* CrB4 (chromium tetraboride) (Immm), biaxially strained by -1.6% in the (001) plane: HSE density of states within about 0.2 eV of the Fermi level 0.055 states/eV per atom, energy relative to the unstrained cell 8.461 meV/atom, mean in-plane stress, positive in tension -12.23 GPa
* NbTaN (P-3m1): HSE density of states within about 0.2 eV of the Fermi level 0.390 states/eV per atom
* SnCu2GeP4 (I-4): vdW-DF3-opt1 density of states within about 0.2 eV of the Fermi level 0.485 states/eV per atom
* IrRu5Ti2 (Amm2): HSEsol density of states within about 0.2 eV of the Fermi level 0.659 states/eV per atom
* V6PdSi (Pm-3): MS-B86bl density of states within about 0.2 eV of the Fermi level 1.610 states/eV per atom
* Al2InMn (I4/mmm): r²SCAN density of states within about 0.2 eV of the Fermi level 0.451 states/eV per atom, mean Fermi velocity 7.383 10⁵ m/s, spin polarisation near the Fermi level -16.47 %, largest spin moment on one atom 3.557 μB
* Sc3AgAl3Ge2 (P-62m): WC density of states within about 0.2 eV of the Fermi level 0.557 states/eV per atom
* ZrC2 (P6/mmm), in the ZrB2 lattice: r²SCAN density of states within about 0.2 eV of the Fermi level 0.312 states/eV per atom, mean Fermi velocity 8.372 10⁵ m/s
* CdZn2LaMg (I-4m2), in the MgLaZn2In lattice: HSE density of states within about 0.2 eV of the Fermi level 0.733 states/eV per atom
* InMg2N (R-3m): GGA-PBEsol density of states within about 0.2 eV of the Fermi level 0.260 states/eV per atom, mean Fermi velocity 6.046 10⁵ m/s, shear modulus (Hill average) 33.94 GPa, Young's modulus (Hill average) 86.63 GPa, elastic constant C11 171.6 GPa, elastic constant C12 45.10 GPa
* IrCrSe (Cmcm): LDA density of states within about 0.2 eV of the Fermi level 0.438 states/eV per atom
* TaW4 (R-3m), +2% biaxial strain in the (11-20) plane: HISS density of states within about 0.2 eV of the Fermi level 0.289 states/eV per atom, energy relative to the unstrained cell 19.45 meV/atom, mean in-plane stress, positive in tension 8.949 GPa
* Sn3S2Te4 (P3m1): rVV10 density of states within about 0.2 eV of the Fermi level 0.625 states/eV per atom
* RuTa2N (P-6m2): r2SCAN+rVV10 density of states within about 0.2 eV of the Fermi level 0.851 states/eV per atom, mean Fermi velocity 2.956 10⁵ m/s, Drude plasma energy (mean over directions) 4.583 eV, Drude plasma energy (in the basal plane) 5.317 eV, Drude plasma energy (along c) 2.547 eV, resistivity times mean free path, ρλ (mean over directions) 9.244 10⁻¹⁶ Ω m²
* marcasite-type osmium dinitride: HSEsol density of states within about 0.2 eV of the Fermi level 0.126 states/eV per atom
* Y2AsO2 (I4/mmm): SCAN+rVV10 density of states within about 0.2 eV of the Fermi level 0.149 states/eV per atom